ZrSiO4 (I41/amd), vacancy of O next to a vacancy of O, in its lowest form at each charge / HSE06 (remark: not checked against measurements) / transition level above valence band (+1/0) 3.94 eV / pressure coefficient of the transition level's height above the valence band (+1/0) -8 meV/GPa / pressure coefficient of the transition level's depth below the conduction band (+1/0) 36 meV/GPa
rhombohedral BaTiO3 (R3m), Fe on Ba's site / DD-RSH-CAM (remark: less sure for a partly filled d or f shell; the carriers may be the host's own; a charge may not be stable; this method missed its lab check) / transition level above valence band (0/-2) 3.86 eV / transition level below conduction band (0/-2) 1.44 eV
Si-I, V_Si-V_Si pair, net spin 1 μB at charge -1 and 0 μB at charge -2 / r2SCAN (remark: the spin is unsure; may be a broken-symmetry spin state; this method missed its lab check) / transition level above valence band (-1/-2) 0.70 eV / transition level below conduction band (-1/-2) 0.07 eV
cubic BAs (F-43m, cubic), Alᵢ defect / r2SCAN with HSE06 band edges (remark: a lower state may be missing; an unsure finite-size correction) / transition level above valence band (+3/+2) 0.46 eV / transition level below conduction band (+3/+2) 1.37 eV
monoclinic B₄C (Cm, monoclinic), Fᵢ defect / HSE06 (remark: a lower state may be missing; the host's gap may be too narrow; this method missed its lab check) / transition level above valence band (+1/-1) 2.89 eV / transition level below conduction band (+1/-1) 0.91 eV
monoclinic HfO₂ (P2₁/c, monoclinic), Pb_Hf defect, net spin 1 μB at charge -1 and 0 μB at charge -2 / HSE06 (remark: one charge is never the lowest (negative U)) / transition level above valence band (-1/-2) 3.08 eV / transition level below conduction band (-1/-2) 2.64 eV
rock-salt MgO, Ni_Mg defect / DD-RSH-CAM (remark: less sure for a partly filled d or f shell; the host's gap may be too wide; this method missed its lab check) / transition level above valence band (+2/+1) 0.30 eV / transition level below conduction band (+2/+1) 8.22 eV / transition level above valence band (+1/0) 1.82 eV / transition level below conduction band (+1/0) 6.70 eV / transition level above valence band (0/-1) 7.96 eV / transition level below conduction band (0/-1) 0.57 eV
ScAl7N8 (Cm), interstitial H, an ordered alloy / HSE06 (remark: a lower state may be missing; the host's gap may be too narrow) / transition level above valence band (+1/-1) 3.33 eV / transition level below conduction band (+1/-1) 2.05 eV
O_i defect in amorphous In-Zn oxide, cation ratio In:Zn = 5:1, at a site where it rests at charge 0 as a peroxide ion, with O bonded to In at 2.31 Å, In at 2.36 Å, In at 2.42 Å, and O bonded to Zn at 2.06 Å, In at 2.20 Å, In at 2.39 Å / HSE06 (remark: a learned potential made the glass; not checked against measurements, and a related check on crystals missed; one site in one model) / transition level above valence band (0/-2) 1.72 eV
B-Ta₂O₅ (C2/c, monoclinic), C_Ta defect / DD-RSH-CAM (remark: this method missed its lab check) / transition level above valence band (+3/+2) 1.52 eV / transition level below conduction band (+3/+2) 4.14 eV
low-density amorphous InGaZnO₄ (mass density 5.53 g/cm³) containing an O_i defect, at a site where it rests at charge 0 as a peroxide ion, with O bonded to Ga at 1.91 Å, Zn at 2.02 Å, and O bonded to Zn at 1.90 Å, In at 2.20 Å / HSE06 (remark: a learned potential made the glass; not checked against measurements, and a related check on crystals missed; one site in one model) / transition level above valence band (0/-2) 1.38 eV
alpha-TeO₂, Si_Te defect / r2SCAN with HSE06 band edges (remark: the host's gap may be too narrow; the carriers probably lie mostly on the host's atoms) / transition level above valence band (0/-2) 3.18 eV / transition level below conduction band (0/-2) 0.99 eV
rhombohedral YOF (R-3m, rhombohedral), Ru_Y defect / DD-RSH-CAM (remark: less sure for a partly filled d or f shell; the host's gap may be too wide) / transition level above valence band (0/-1) 4.73 eV / transition level below conduction band (0/-1) 3.79 eV / transition level above valence band (-1/-2) 5.92 eV / transition level below conduction band (-1/-2) 2.60 eV / transition level above valence band (-2/-3) 6.88 eV / transition level below conduction band (-2/-3) 1.64 eV
Ta on W's site beside a vacancy of S in free-standing monolayer 2H-WS2 / r2SCAN+rVV10 (remark: such values missed their lab check) / transition level above valence band (+1/0) -0.27 eV / transition level below conduction band (+1/0) 2.25 eV / transition level relative to the vacuum level (+1/0) -6.23 eV / transition level above valence band (0/-1) 0.55 eV / transition level below conduction band (0/-1) 1.42 eV / transition level relative to the vacuum level (0/-1) -5.40 eV
Ga_Te defect in a free-standing GaTe monolayer / r2SCAN+rVV10 (remark: such values missed their lab check) / transition level above valence band (0/-1) 0.89 eV / transition level below conduction band (0/-1) 0.95 eV / transition level relative to the vacuum level (0/-1) -4.64 eV
α-AlF₃ (R-3c, rhombohedral), Cuᵢ defect / r2SCAN with HSE06 band edges (remark: a lower state may be missing; less sure for a partly filled d or f shell; the host's gap may be too narrow) / transition level above valence band (+1/0) 8.92 eV / transition level below conduction band (+1/0) 1.60 eV / transition level above valence band (0/-1) 9.19 eV / transition level below conduction band (0/-1) 1.33 eV
hafnon (HfSiO₄), Zn_Si defect / r2SCAN with HSE06 band edges + a polaron self-interaction correction (remark: may be too deep; the host's gap may be too narrow; the carriers probably lie mostly on the host's atoms) / transition level above valence band (-1/-2) 2.27 eV / transition level below conduction band (-1/-2) 4.98 eV
beta-Si₃N₄ (P6₃/m, hexagonal), Cd_Si defect, in its lowest form at each charge / r2SCAN (remark: the spin is unsure; not checked against measurements) / transition level above valence band (0/-1) 0.36 eV / pressure coefficient of the transition level's height above the valence band (0/-1) 2 meV/GPa / pressure coefficient of the transition level's depth below the conduction band (0/-1) 12 meV/GPa
3R-MoS2 (R3m), interstitial N / HSE06 (remark: a lower state may be missing; this method missed its lab check) / transition level above valence band (0/-1) 0.62 eV / transition level below conduction band (0/-1) 0.72 eV
rutile GeO₂, As_Ge-V_O pair, in its lowest form at each charge / r2SCAN (remark: the pair may not be bound; its two charges lie on unlike sites or axes; not checked against measurements) / transition level above valence band (+3/+1) 0.56 eV / pressure coefficient of the transition level's height above the valence band (+3/+1) -4 meV/GPa / pressure coefficient of the transition level's depth below the conduction band (+3/+1) 55 meV/GPa
W adatom on freestanding 1L-WSe₂ (2H, biaxial strain ε = +2%) / r2SCAN+rVV10 (remark: the same atoms are lower as another defect; such values missed their lab check) / transition level above valence band (-1/-2) 1.93 eV / transition level below conduction band (-1/-2) -0.47 eV / transition level relative to the vacuum level (-1/-2) -3.51 eV
alpha-quartz SiO₂ (P3₂21, trigonal), Os_Si defect, net spin 2 μB at charge 0 and 3 μB at charge -1, in a metastable form at charge 0 / HSE06 / transition level above valence band (0/-1) 4.60 eV / transition level below conduction band (0/-1) 3.22 eV
orthorhombic Ta₃N₅, Siᵢ defect / HSE06 + a hydrogenic model with r2SCAN's band mass (remark: a lower state may be missing; this method missed its lab check) / transition level above valence band (+1/0) 2.27 eV / transition level below conduction band (+1/0) 0.00 eV
cristobalite-like GeSe₂ (I-42d, tetragonal), Pᵢ defect / G0W0@r2SCAN + r2SCAN+rVV10 relaxation energies (remark: a lower state may be missing; a charge may not be stable; not converged with the cell's size; not checked against measurements) / transition level above valence band (+1/0) 0.99 eV / transition level above valence band (0/-1) 1.17 eV
ferroelectric LiNbO₃, Alᵢ defect / HSE06 (remark: a lower state may be missing; the host's gap is unsure; the guest may have taken a host atom's site; this method missed its lab check) / transition level above valence band (+3/+2) 4.41 eV / transition level below conduction band (+3/+2) 0.82 eV / transition level above valence band (+2/+1) 4.99 eV / transition level below conduction band (+2/+1) 0.24 eV
GeSi3 (P-4m2), interstitial F, an ordered alloy / DD-RSH-CAM (remark: a lower state may be missing; this method missed its lab check) / transition level above valence band (+1/-1) 0.66 eV / transition level below conduction band (+1/-1) 0.24 eV
cubic ZnSe, Zr_Zn defect / G0W0@r2SCAN + r2SCAN relaxation energies (remark: less sure for a partly filled d or f shell; the host's gap may be too narrow; not converged with the cell's size; not checked against measurements) / transition level above valence band (+2/+1) 1.64 eV
wurtzite AlN (P6₃mc, hexagonal), Ti_Al-Hᵢ pair, in its lowest form at each charge / DD-r2SCAN (remark: not checked against measurements) / transition level above valence band (0/-1) 4.58 eV / pressure coefficient of the transition level's height above the valence band (0/-1) 19 meV/GPa / pressure coefficient of the transition level's depth below the conduction band (0/-1) 25 meV/GPa
4H-SiC (P6₃mc, hexagonal), Gd_Si defect, on the 2a site with 4 C neighbours at a mean 1.88 Å / G0W0@r2SCAN + r2SCAN relaxation energies (remark: the host's gap may be too narrow; not converged with the cell's size; not checked against measurements; 4f levels left out) / transition level above valence band (0/-1) 0.91 eV
wurtzite ZnO (P6₃mc, hexagonal), V_Zn-Hᵢ pair, in its lowest form at each charge / HSEsol (remark: not checked against measurements) / transition level above valence band (+1/0) 0.14 eV / pressure coefficient of the transition level's height above the valence band (+1/0) -21 meV/GPa / pressure coefficient of the transition level's depth below the conduction band (+1/0) 36 meV/GPa
hexagonal CdS, Siᵢ defect / r2SCAN+rVV10 with HSE06 band edges (remark: a lower state may be missing; a charge may not be stable) / transition level above valence band (+2/+1) 1.72 eV / transition level below conduction band (+2/+1) 0.51 eV / transition level above valence band (+1/0) 1.79 eV / transition level below conduction band (+1/0) 0.43 eV
rutile MgF₂, S_F defect / HSE06 (remark: the carriers may be the host's own; a charge may not be stable; the host's gap may be too narrow; not checked against measurements) / transition level above valence band (+4/+3) 0.69 eV / transition level below conduction band (+4/+3) 8.77 eV